The reaction Si-O + HCl → Si-Cl + H-O of one molecule with one Si-O bond in amorphous Al2SiO5 (at one 1.57 Å bond picked for a low transition state, with the attacked Si bonded to 4 O, and the leaving O to 1 Si and 1 Al at an angle of 134° to the bond) was studied in r2SCAN+rVV10 (remark: barely checked against measurements; a learned potential made the glass; probably about 0.2 eV too low, to judge by coupled cluster on molecules; the search is unsure in glasses with a metal; the attacked bond doesn't fully break; includes a lasting rearrangement of the glass), where its transition-state energy (relative to the free gas and the empty glass) equals 0.87 eV.

Within PBE0-D3(BJ) on r2SCAN+rVV10 geometries, the reaction Si-H + H2 → Si-H + H2 of one molecule with one Si-H bond in SiN:H (Si-rich, amorphous, H content 13 at.%, model Si52N56H16) (at one 1.49 Å bond picked as typical, with the attacked Si bonded to 1 H, 1 N and 2 Si, and the leaving H to 1 Si) (remark: barely checked against measurements; the glass is a bond-switching model; other bonds change too; probably about 0.2 eV too low, to judge by coupled cluster on molecules) is found to have a transition-state energy (relative to the free gas and the empty glass) of 2.43 eV and an activation barrier (from the molecule's lowest state beside the bond) of 2.16 eV.

The reaction Si-C + CH3OH → Si-OCH3 + H-C of one molecule with one Si-C bond in Si40O40N18C10H14 model of amorphous SiOCN with 11 at.% hydrogen (mean over 3 typical bonds) was studied in rev-vdW-DF2 on r2SCAN+rVV10 geometries (remark: barely checked against measurements; the glass is a bond-switching model; probably about 0.2 eV too low, to judge by coupled cluster on molecules), where its transition-state energy (relative to the free gas and the empty glass) equals 2.28 eV and its activation barrier (from the molecule's lowest state beside the bond) equals 2.77 eV.

The ligand transfer F* + SiCl3(CH3) → Cl* + SiFCl2(CH3), which hands Cl to a top In atom (originally bonded to 3 O and 3 F) on surface-fluorinated bixbyite In2O3(111) (F coverage: 3.4 atoms/nm²) (1.78 nm² cell) was studied in HSE06-D3(BJ)//r2SCAN+rVV10 (remark: r2SCAN+rVV10 missed its lab check on barriers), where its transition-state energy (relative to the separated reactants) equals 0.19 eV and its reverse barrier (from the adsorbed products) equals 1.84 eV.

Within rev-vdW-DF2//r2SCAN+rVV10, the etch step (*NH)2(*O)SiF + HCl(g) → (*NH)(*O)SiClF + *NH2 (HCl breaking the Si-N back bond) on amorphous Si2N2O surface with 1.7 NH2/nm², 3.4 OH/nm² and 3.4 NH/nm² (at the Si that starts bonded to F at 1.59, O at 1.64, N at 1.69 and N at 1.71 Å, whose 1.71 Å bond breaks, 1.18 nm² cell) (remark: r2SCAN+rVV10 missed its lab check on barriers; a higher saddle may lie on the way; its edge-sharing tetrahedra may be unusually reactive; one patch of a glass that a learned potential made; one site of one small amorphous model; the saddle covers only a later part of the step; the surface is metastable, as it has a lower form) is found to have a transition-state energy (relative to the separated reactants) of 0.12 eV.

Within r2SCAN+rVV10, the reaction Si-CH3 + CH3OH → Si-OCH3 + CH4 of one molecule with one Si-CH3 bond in OSG network (SiCOH) of composition Si30C10O55H30 with a third as many CH3 groups as silicon atoms (at one 1.83 Å bond picked for a low transition state, with the attacked Si bonded to 3 O and 1 C, and the leaving C to 3 H and 1 Si at angles of 108°, 112° and 113° to the bond) (remark: barely checked against measurements; the glass is a bond-switching model; probably about 0.2 eV too low, to judge by coupled cluster on molecules) is found to have a transition-state energy (relative to the free gas and the empty glass) of 1.36 eV and an activation barrier (from the molecule's lowest state beside the bond) of 1.87 eV.

Within r2SCAN+rVV10, the reaction Ti-O + NH3 → Ti-NH2 + H-O of one molecule with one Ti-O bond in TiSi2O6 in the amorphous state (at one 1.82 Å bond picked for a low transition state, with the attacked Ti bonded to 6 O, and the leaving O to 1 Si and 1 Ti at an angle of 140° to the bond) (remark: barely checked against measurements; a learned potential made the glass; other bonds change too; probably about 0.2 eV too low, to judge by coupled cluster on molecules; the search is unsure in glasses with a metal; the attacked bond doesn't fully break) is found to have a transition-state energy (relative to the free gas and the empty glass) of 0.13 eV.

The reaction P=O + H2 → P(H)-OH of one molecule with one P=O bond in borophosphosilicate glass (BPSG) with 3 B and 2 P atoms per 14 Si atoms (Si28B6P4O75 cell) (mean over 3 typical bonds) was studied in r2SCAN+rVV10 (remark: barely checked against measurements; the glass is a bond-switching model; probably about 0.2 eV too low, to judge by coupled cluster on molecules), where its transition-state energy (relative to the free gas and the empty glass) equals 2.15 eV and its activation barrier (from the molecule's lowest state beside the bond) equals 2.12 eV.

The reaction Sn-O + H2O → Sn-OH + H-O of one molecule with one Sn-O bond in ZnSnO3 in the amorphous state (at one 2.15 Å bond picked for a low transition state, with the attacked Sn bonded to 6 O, and the leaving O to 2 Sn and 1 Zn at angles of 102° and 103° to the bond) was studied in r2SCAN on r2SCAN+rVV10 geometries (remark: barely checked against measurements; a learned potential made the glass; other bonds change too; probably about 0.2 eV too low, to judge by coupled cluster on molecules; the search is unsure in glasses with a metal; the attacked bond doesn't fully break), where its transition-state energy (relative to the free gas and the empty glass) equals 0.51 eV and its activation barrier (from the molecule's lowest state beside the bond) equals 0.76 eV.

Within r2SCAN+rVV10, the reaction Ge-Ge + HCl → Ge-Cl + H-Ge of one molecule with one Ge-Ge bond in GeSe in the amorphous state (at one 2.47 Å bond picked as typical, with the attacked Ge bonded to 2 Se and 2 Ge, and the leaving Ge to 2 Se and 2 Ge at angles of 91°, 102° and 151° to the bond) (remark: barely checked against measurements; a learned potential made the glass; probably about 0.2 eV too low, to judge by coupled cluster on molecules; the highest of 2 saddles; a higher saddle may lie on the way) is found to have a transition-state energy (relative to the free gas and the empty glass) of 1.62 eV and an activation barrier (from the molecule's lowest state beside the bond) of 1.98 eV.

Within rev-vdW-DF2 on r2SCAN+rVV10 geometries, the reaction B-O + H2 → B-H + H-O of one molecule with one B-O bond in borosilicate glass (Si30B8O72 model, Si:B = 15:4) (at one 1.36 Å bond picked as typical, with the attacked B bonded to 3 O, and the leaving O to 1 B and 1 Si at an angle of 125° to the bond) (remark: barely checked against measurements; the glass is a bond-switching model; probably about 0.2 eV too low, to judge by coupled cluster on molecules; the attacked bond doesn't fully break) is found to have a transition-state energy (relative to the free gas and the empty glass) of 2.04 eV and an activation barrier (from the molecule's lowest state beside the bond) of 2.19 eV.

Within RPBE//r2SCAN+rVV10, the ligand transfer F* + Zn(C2H5)2 → C2H5* + ZnF(C2H5), which hands C2H5 to a top Zn atom (originally bonded to 4 F and 1 O) on fluorinated wurtzite ZnO(10-10), with 11.9 F per nm² (1.34 nm² cell) (remark: r2SCAN+rVV10 missed its lab check on barriers; other bonds change too; the saddle may be that of another motion; the surface is metastable, as it has a lower form) is found to have a transition-state energy (relative to the separated reactants) of 0.85 eV and a reverse barrier (from the adsorbed products) of 0.07 eV.